Ba2Zn2O2SeTe (P3m1), (11-20) surface, 8.4 Å film by r2SCAN → surface formation energy 0.43 J m⁻²
BaLa3 (P4/mmm, no. 123), (110) slab, 13.1 Å thick layer by HSE06 (remark: doubtful: it includes the strain energy of another functional's geometry) → surface formation energy 0.53 J m⁻²